Task: estimate the CCSD(T)//PBE0-D3(BJ) result for the gas-phase reaction SiHCl3 → SiHCl2 + Cl.
Answer: reaction enthalpy for bond cleavage at 298 K 457.2 kJ mol⁻¹

Task: estimate the r2SCAN+rVV10//rev-vdW-DF2 result for Ti5P3 (Pnma) (remark: not checked against measurements).
Answer: ΔHf (from solid Ti and black phosphorus) -1.25 eV atom⁻¹

Task: estimate the DD-PBE0 on HSE06 geometries result for a C_{i}-C_{Si} pair in elemental silicon (charge 0, spin 1, about D2d symmetry, nucleus: Si with 4 Si at 2.35 to 2.36 Å, 7.22 Å from the atom with the most spin, mean of 8 alike).
Answer: net spin within the atom's Voronoi cell 0.008 electrons

Q: What does r²SCAN give for PdIn (Pm-3m) (r2SCAN structure)?
A: The ballistic conductance per unit area across the (001) plane is 0.832 ×10¹⁵ S/m², the ballistic conductance per unit area across the (110) plane is 0.817 ×10¹⁵ S/m² and the ballistic conductance per unit area across the (111) plane is 0.847 ×10¹⁵ S/m².

Task: estimate the r²SCAN result for O-site F in amorphous Ga-Zn mixed oxide ([Ga]:[Zn] = 1:5) (O site, d(O–Zn) = 1.88, 1.90 Å and d(O–Ga) = 1.98 Å in the pristine structure, EF = E_CBM, chemical potentials from ½F2 and ½O2) (remark: a learned potential made the glass; not checked against measurements; one site in one model).
Answer: ΔEf (charge +1) -1.55 eV

Q: What does rev-vdW-DF2 give for the decomposition of chemisorbed or physisorbed AlH3F to surface-bound AlH3 and F on Al/Rh-terminated RhAl(110)?
A: The Al-F separation at the saddle point for the dissociating bond is 3.12 angstrom, the abs(ν_imag) at the TS, rigid slab is 3 cm⁻¹, the net Bader charge of the adsorbate at the transition state is -0.21 e and the ZPE difference between transition state and initial state is -0.05 eV.

Q: What does transition-state theory on HSE06-D3(BJ)//r2SCAN+rVV10 give for the reaction O-H* + Zr(NMe2)4 → O-Zr(NMe2)3* + HNMe2 (Zr(NMe2)4 = tetrakis(dimethylamido)zirconium) on hydroxylated m-ZrO2(-111) with 4.5 × 10¹⁴ bridging OH/cm² (surface cell area 1.33 nm², p = 10 Pa) (remark: r2SCAN+rVV10 missed its lab check on sticking probabilities; a lower path may exist)?
A: The lg(k_rev/s⁻¹), T = 250 °C is 6.3 and the log10 of the reaction probability at 250 °C is 0.0.

Task: estimate the r2SCAN+rVV10 result for Ni-doped antipolar orthorhombic Pbca ZrO2 with 9.38% Ni on the cation sites and 4.69% charge-compensating O vacancies on the O sites (fully relaxed, single Zr29Ni3O61 SQS).
Answer: ECN of Ni 4.6, mean bond length at Ni sites 2.031 angstrom, ECN of Zr 6.6, mean bond length at Zr sites 2.138 angstrom, ECN of O 3.4 and mean bond length at O sites 2.131 angstrom

Q: What does CCSD(T)//ωB97X-D3(BJ) give for the dissociative attachment process e + SOF2 → F⁻ + SOF in the gas phase (remark: not checked against measurements)?
A: The thermochemical threshold at 0 K is 0.64 eV.

Q: What does PBEsol (partly with r2SCAN force constants) + T-matrix and Boltzmann transport give for a H_{i} center in gallium monophosphide (N_defect = 1e20 cm^-3, charge state -1, free-carrier scattering omitted) (remark: the same calculation in r2SCAN missed its lab check on dopants that give free carriers; the defect's scattering is probably a little low; may not be converged in the phonon mesh)?
A: The lattice thermal conductivity κL at 200 K is 49.7 W/mK, the lattice thermal conductivity κL at 400 K is 28.0 W/mK and the lattice thermal conductivity κL at 600 K is 19.9 W/mK.

Task: estimate the RPBE//rev-vdW-DF2 result for the reaction cyclo[CH(SiCl)CHCHCHCH]* → cyclo[CH(Si)CHCHCHCH]* + Cl* on Ni-terminated δ-Ni2Si(100) (axes b < a < c) (remark: not checked against measurements).
Answer: ΔE_rxn (species adsorbed separately) -0.27 eV

Q: What does transition-state theory on HSE06-D3(BJ)//r2SCAN+rVV10 give for the reaction OH* + AcOH → OAc* + H2O (AcOH = acetic acid) on (0001) surface of β-Si3N4 with 6.0 OH and 6.0 NH groups per square nanometre (surface cell area 1.50 nm², p = 10 Pa) (remark: r2SCAN+rVV10 missed its lab check on sticking probabilities; the slab has a lower form)?
A: The log10(net TOF / s⁻¹) at 150 °C, without competing reactions is -13.2, the log10(net TOF / s⁻¹) at 250 °C, without competing reactions is -10.9, the log10(net TOF / s⁻¹) at 350 °C, without competing reactions is -9.3 and the log10(net TOF / s⁻¹) at 450 °C, without competing reactions is -8.1.

Q: What does CCSD(T)//PBE0-D3(BJ) give for the gas-phase reaction Co(MeCp)(CO)2 + NH3 → Co(NH2)(CO)2 + MeCpH (remark: not checked against measurements; the saddle lies below the separated products; a large T1 diagnostic; the products need a change of spin; the barrier from the reactants' complex may be much higher)?
A: The enthalpy of activation at 298 K (one step, relative to separated reactants) is 196.7 kJ mol⁻¹.

Q: What does RPBE//rev-vdW-DF2 give for the decomposition of surface-bound W(CH3)Br to surface-bound W(CH3) and bromine adatom on W(110)?
A: The forward barrier Ea,fwd, referenced to the adsorbed reactant is 0.56 eV.

Task: estimate the r2SCAN+rVV10//rev-vdW-DF2 result for the reaction Ru(CH3C(O)CHC(CH2)O)(acac)* → Ru(acac)* + CH3C(O)CHC(CH2)O* on Ru(10-15) (acac: acetylacetonate) (remark: this method puts whole depositions too far uphill).
Answer: ΔE_rxn (species adsorbed separately) -0.17 eV

Task: estimate the vdW-DF2 result for SbI3 on the bare copper (111) surface (coverage 1.14 per nm², reacted: split into Sb (on Cu) and 3 × I (on Cu), 3 I-Sb bonds opened).
Answer: shortest bond from adsorbate Sb to surface Cu 2.60 angstrom